DFT results

## TlGa(BO₃)₂ (space group R-3)
HSE06 results
computed E_g^dir: 4.06 eV

## RbSbO₃ (space group Fd-3m)
r2SCAN results
computed E_g^dir: 2.06 eV

## Hg3SnF6 (space group R-3)
HSE06 results
computed E_g^dir: 3.36 eV

## LiSb₅S₈ (space group P-1)
HSE06 results
computed E_g^dir: 1.89 eV
computed band gap with SOC: 1.76 eV

## LiHg2GaSe4 (space group I-4)
HSE06 results
computed E_g^dir: 1.53 eV

## fluoroperovskite cesium calcium fluoride
HSE06 results
computed E_g^dir: 9.24 eV

## sodium hexafluoroyttrate (Na₃YF₆) (space group Pc)
HSE06 results
computed E_g^dir: 8.90 eV

## AgNbBr₃Cl₃ (space group C2)
HSE06 results
computed E_g^dir: 2.13 eV

## NaPbP (space group P6₃mc)
r2SCAN results
computed E_g^dir: 0.91 eV

## Li₃Sc(BO₃)₂ (space group P-3)
HSE06 results
computed E_g^dir: 7.01 eV

## indium(III) selenide (In₂Se₃) (space group C2)
HSE06+D3 results
computed E_g^dir: 1.65 eV
volumetric mass density: 6.26 g/cc
formation energy ΔE_cp relative to the most competing phases: -31 meV per atom
experimental value: In2Se3 (orthorhombic): density 5.67 g/cm³; In2Se3 (phase not stated): smallest direct gap 1.42 eV (direct)

## ScAlCO (space group R-3m)
HSE06 results
computed E_g^dir: 2.45 eV
volumetric mass density: 3.59 g/cc

## Sr₂UN₃Cl (space group P-6m2)
HSE06 results
computed E_g^dir: 2.06 eV

## CuAlP₄ (space group P4₁)
HSE06 results
computed E_g^dir: 1.81 eV

## RhIrI₄Cl₂ (space group C2)
HSE06 results
computed E_g^dir: 2.18 eV

## Cs₄Zr₃Se₁₄ (space group C2/c)
HSE06 results
computed E_g^dir: 2.30 eV

## CsNaTe (space group P4/nmm)
HSE06 results
computed E_g^dir: 2.99 eV
computed band gap with SOC: 2.62 eV

## lead tin fluoride (PbSnF₄) (space group Pmmn)
HSE06 results
computed E_g^dir: 4.49 eV
experimental value: PbSnF4 (fluorite, Fm-3m): band gap 3.5 eV (quenched to room temperature)

## tin tungstate (SnWO₄) (space group I4₁/a)
HSE06 results
computed E_g^dir: 3.23 eV
experimental value: SnWO4 (β, P213): optical gap 2.91 eV (powder, microcubes)

## Ba₂AcTaO₆ (space group R3)
HSE06 results
computed E_g^dir: 5.70 eV
volumetric mass density: 7.37 g/cc

## ZrTi₂S₆ (space group P2₁/m)
HSE06 results
computed E_g^dir: 1.13 eV

## Hg₂BrF₃ (space group P3m1)
HSE06 results
computed E_g^dir: 1.33 eV

## NaLuRuH₆ (space group F-43m)
r2SCAN results
computed E_g^dir: 3.04 eV

## lithium antimonate (LiSbO₃) (space group R3c)
HSE06 results
computed E_g^dir: 3.89 eV